{"compound": "GaZn2Ag", "space_group": "R3m, rhombohedral", "method": "DFT-r2SCAN", "average QTAIM charge of Ag [e]": -0.19, "average QTAIM charge of Zn [e]": 0.14, "average QTAIM charge of Ga [e]": -0.08}
{"compound": "ZrMg6Sc", "space_group": "P4/mmm, tetragonal", "method": "DFT-r2SCAN", "average QTAIM charge of Sc [e]": 0.86, "average QTAIM charge of Mg [e]": 0.40, "average QTAIM charge of Zr [e]": -3.25}
{"compound": "Al4Ti2C5", "space_group": "R-3m, rhombohedral", "method": "DFT-r2SCAN", "average QTAIM charge of Ti [e]": 1.82, "average QTAIM charge of Al [e]": 2.38, "average QTAIM charge of C [e]": -2.63}
{"compound": "AgSnS2O8", "space_group": "R-3, rhombohedral", "method": "DFT-r2SCAN", "average QTAIM charge of Ag [e]": 0.81, "average QTAIM charge of Sn [e]": 2.15, "average QTAIM charge of S [e]": 4.04, "average QTAIM charge of O [e]": -1.38}
{"compound": "BaPtIn6", "space_group": "P4/mmm", "method": "DFT-r2SCAN", "average QTAIM charge of Ba [e]": 1.22, "average QTAIM charge of Pt [e]": -1.30, "average QTAIM charge of In [e]": 0.01}
{"compound": "Zn2Ga9Al", "space_group": "P4/mmm", "method": "DFT-r2SCAN", "average QTAIM charge of Zn [e]": -0.01, "average QTAIM charge of Ga [e]": -0.07, "average QTAIM charge of Al [e]": 0.66}
{"compound": "Sr2CaZn2Ge2", "space_group": "R-3m", "method": "r2SCAN+rVV10", "average QTAIM charge of Sr [e]": 1.10, "average QTAIM charge of Ca [e]": 1.41, "average QTAIM charge of Zn [e]": -0.23, "average QTAIM charge of Ge [e]": -1.31}
{"compound": "In3Rh4Mn", "space_group": "P4/mmm, tetragonal", "method": "DFT-r2SCAN", "average QTAIM charge of Mn [e]": 0.86, "average QTAIM charge of Rh [e]": -0.72, "average QTAIM charge of In [e]": 0.67}
{"compound": "VCa2N3", "space_group": "Cmce, orthorhombic", "method": "DFT-r2SCAN", "average QTAIM charge of Ca [e]": 1.50, "average QTAIM charge of V [e]": 1.89, "average QTAIM charge of N [e]": -1.63}
{"compound": "Tm3PrS6", "space_group": "P2_1/m, monoclinic", "method": "DFT-r2SCAN", "average QTAIM charge of Pr [e]": 1.97, "average QTAIM charge of Tm [e]": 1.99, "average QTAIM charge of S [e]": -1.33}
{"compound": "Pt3Co2Fe2", "space_group": "Cmmm, orthorhombic", "method": "DFT-r2SCAN", "average QTAIM charge of Fe [e]": 0.73, "average QTAIM charge of Co [e]": 0.38, "average QTAIM charge of Pt [e]": -0.74}
{"compound": "MgTl6I2Br6", "space_group": "Fm-3m, cubic", "method": "r2SCAN+rVV10", "average QTAIM charge of Tl [e]": 0.65, "average QTAIM charge of Mg [e]": 1.72, "average QTAIM charge of I [e]": -0.54, "average QTAIM charge of Br [e]": -0.75}
{"compound": "RhFeTi2", "space_group": "Fm-3m, cubic", "method": "DFT-r2SCAN", "average QTAIM charge of Ti [e]": 1.37, "average QTAIM charge of Fe [e]": -0.85, "average QTAIM charge of Rh [e]": -1.88}
{"compound": "CoAl6Si2", "space_group": "P-62m", "method": "DFT-r2SCAN", "average QTAIM charge of Co [e]": -4.53, "average QTAIM charge of Al [e]": 1.61, "average QTAIM charge of Si [e]": -2.56}
{"compound": "PaCa2K3Se6", "space_group": "C2/m, monoclinic", "method": "r2SCAN+rVV10", "average QTAIM charge of K [e]": 0.80, "average QTAIM charge of Ca [e]": 1.50, "average QTAIM charge of Pa [e]": 2.21, "average QTAIM charge of Se [e]": -1.27}
{"compound": "CdLaKO3", "space_group": "P2_1/m, monoclinic", "method": "DFT-r2SCAN", "average QTAIM charge of K [e]": 0.79, "average QTAIM charge of La [e]": 2.04, "average QTAIM charge of Cd [e]": 1.19, "average QTAIM charge of O [e]": -1.34}
{"compound": "GdRb3P2S8", "space_group": "P2_1, monoclinic", "method": "r2SCAN+rVV10", "average QTAIM charge of Rb [e]": 0.84, "average QTAIM charge of Gd [e]": 1.95, "average QTAIM charge of P [e]": 1.64, "average QTAIM charge of S [e]": -0.97}
{"compound": "La2C2Cl", "space_group": "C2/c", "method": "DFT-r2SCAN", "average QTAIM charge of La [e]": 1.64, "average QTAIM charge of C [e]": -1.20, "average QTAIM charge of Cl [e]": -0.88}
{"compound": "Mn6Mg4CsO15", "space_group": "Im-3m, cubic", "method": "r2SCAN+U", "average QTAIM charge of Cs [e]": 0.88, "average QTAIM charge of Mg [e]": 1.76, "average QTAIM charge of Mn [e]": 1.89, "average QTAIM charge of O [e]": -1.28}
{"compound": "TlErP2Se6", "space_group": "P21", "method": "r2SCAN+rVV10", "average QTAIM charge of Tl [e]": 0.60, "average QTAIM charge of Er [e]": 1.90, "average QTAIM charge of P [e]": 0.42, "average QTAIM charge of Se [e]": -0.56}
{"compound": "K4As2O5", "space_group": "Cm, monoclinic", "method": "DFT-r2SCAN", "average QTAIM charge of K [e]": 0.85, "average QTAIM charge of As [e]": 1.61, "average QTAIM charge of O [e]": -1.32}
{"compound": "Ca2Y3Pt2", "space_group": "C2/m", "method": "DFT-r2SCAN", "average QTAIM charge of Ca [e]": 1.24, "average QTAIM charge of Y [e]": 0.96, "average QTAIM charge of Pt [e]": -2.68}
{"compound": "La2Zn2I", "space_group": "R-3m", "method": "r2SCAN+rVV10", "average QTAIM charge of La [e]": 1.33, "average QTAIM charge of Zn [e]": -0.89, "average QTAIM charge of I [e]": -0.88}
{"compound": "Ti3CO", "space_group": "C2/c, monoclinic", "method": "DFT-r2SCAN", "average QTAIM charge of Ti [e]": 1.23, "average QTAIM charge of C [e]": -2.20, "average QTAIM charge of O [e]": -1.48}
{"compound": "Pb2AgSrCl8", "space_group": "P2/m, monoclinic", "method": "r2SCAN+rVV10", "average QTAIM charge of Ag [e]": 0.81, "average QTAIM charge of Sr [e]": 1.64, "average QTAIM charge of Pb [e]": 1.36, "average QTAIM charge of Cl [e]": -0.65}
{"compound": "SmNdTl2Se4", "space_group": "P2/m, monoclinic", "method": "r2SCAN+rVV10", "average QTAIM charge of Tl [e]": 0.57, "average QTAIM charge of Nd [e]": 1.86, "average QTAIM charge of Sm [e]": 1.86, "average QTAIM charge of Se [e]": -1.22}
{"compound": "MgZn2CrN4", "space_group": "Pmn21", "method": "DFT-r2SCAN", "average QTAIM charge of Mg [e]": 1.71, "average QTAIM charge of Zn [e]": 1.16, "average QTAIM charge of Cr [e]": 1.86, "average QTAIM charge of N [e]": -1.47}
{"compound": "Ca5Ag2Sb", "space_group": "I4/mcm", "method": "DFT-r2SCAN", "average QTAIM charge of Ca [e]": 1.27, "average QTAIM charge of Ag [e]": -1.97, "average QTAIM charge of Sb [e]": -2.40}
{"compound": "CsHP2O6", "space_group": "P-1", "method": "DFT-r2SCAN", "average QTAIM charge of Cs [e]": 0.93, "average QTAIM charge of H [e]": 0.68, "average QTAIM charge of P [e]": 3.86, "average QTAIM charge of O [e]": -1.55}
{"compound": "YRh2Al10", "space_group": "Cmcm", "method": "DFT-r2SCAN", "average QTAIM charge of Y [e]": 1.55, "average QTAIM charge of Rh [e]": -4.69, "average QTAIM charge of Al [e]": 0.78}
{"compound": "Bi2Ni4Ti3Sb2", "space_group": "I-42m, tetragonal", "method": "DFT-r2SCAN", "average QTAIM charge of Ti [e]": 1.39, "average QTAIM charge of Ni [e]": -0.75, "average QTAIM charge of Bi [e]": -0.32, "average QTAIM charge of Sb [e]": -0.26}
{"compound": "Ni7Sc2", "space_group": "P6_3/mmc, hexagonal", "method": "DFT-r2SCAN", "average QTAIM charge of Sc [e]": 1.60, "average QTAIM charge of Ni [e]": -0.46}